Computed values

Pt2USi2 (space group Fmmm), Nb-for-U substitution, 1-in-6 replacement | DFT-PBEsol (remark: doubtful: the moment doesn't fit the electron count, so bands are partly filled on this k-mesh) | net spin magnetization integrated over the cell: 2.332 μB | largest atomic spin magnetic moment: 1.991 μB
ScGe2TaO8 (space group I-4m2), N-for-O substitution (site 1 of 2), 1-in-32 replacement | WC | net spin magnetization integrated over the cell: 1 μB | largest atomic spin magnetic moment: 0.796 μB
HfScLuO5 (space group Cmc21), N-for-O substitution (site 2 of 5), 1-in-20 replacement | DFT-PBEsol | net spin magnetization integrated over the cell: 1 μB | largest atomic spin magnetic moment: 0.527 μB
elpasolite HoNaRb2F6, K-for-Rb substitution, 1-in-6 replacement | SCAN+rVV10 | net spin magnetization integrated over the cell: 12 μB | largest atomic spin magnetic moment: 3.941 μB
kapellasite (H6Cu3ZnO6Cl2), neutral Zn antisite on the Cu site, 36-site supercell | DFT-r2SCAN | net spin magnetization integrated over the cell: 5 μB | largest atomic spin magnetic moment: 0.705 μB
Nb2O5 (diniobium pentoxide) (space group C2/m), Co-for-Nb substitution, 25% Co-doped | DFT-PBEsol | net spin magnetization integrated over the cell: 2 μB | largest atomic spin magnetic moment: 1.077 μB
Hg3Cd4Te7 (space group C2), vanadium-for-Cd substitution (site 3 of 4), 1-in-8 replacement | DFT-PBEsol (remark: doubtful: the moment doesn't fit the electron count, so bands are partly filled on this k-mesh) | net spin magnetization integrated over the cell: 2.833 μB | largest atomic spin magnetic moment: 2.428 μB
Cd4ZnSTe4 (space group R3m), Sb substituting for Te (site 1 of 4), 1 in 16 | r²SCAN+D4 (remark: doubtful: the moment doesn't fit the electron count, so bands are partly filled on this k-mesh) | net spin magnetization integrated over the cell: 0.556 μB | largest atomic spin magnetic moment: 0.157 μB
BiRb3F6 (space group R3), neutral O interstitial, 30-site supercell | AK13 | net spin magnetization integrated over the cell: 1.999 μB | largest atomic spin magnetic moment: 1.008 μB
RbIO3 (rubidium iodate) (space group Pmn21), P-for-O substitution (2-fold site), 1-in-24 replacement | SOGGA11 | net spin magnetization integrated over the cell: 1 μB | largest atomic spin magnetic moment: 0.362 μB
BaLa2MnS5 (space group I4/mcm), Lu substituting for La, 1 in 8 | DFT-PBEsol (remark: not the ground state) | net spin magnetization integrated over the cell: 20 μB | largest atomic spin magnetic moment: 3.825 μB
CuAg3F8 (space group R-3m), Zn-for-Cu substitution, 1-in-4 replacement | DFT-r2SCAN | net spin magnetization integrated over the cell: 3 μB | largest atomic spin magnetic moment: 1.077 μB